Compound  System  Functional  Remark  ¹⁷O quadrupole coupling constant (C_Q) [MHz]  Electric field gradient asymmetry parameter
non-crystalline InGaZnO4 formed by cooling at 270 kelvin per picosecond  O atom (bonded to 1 In, 1 Ga and 1 Zn; 3.46 Å from the defect) at an O vacancy (charge +2; the missing O was bonded to 2 Ga and 1 Zn; nearest metals Ga at 2.1 Å, Ga at 2.7 Å, Zn at 2.7 Å, Ga at 3.4 Å and Zn at 3.9 Å)  DFT (r2SCAN)  such values missed their lab check; a learned potential made the glass; the sign means little, as η is near 1  -2.42  0.98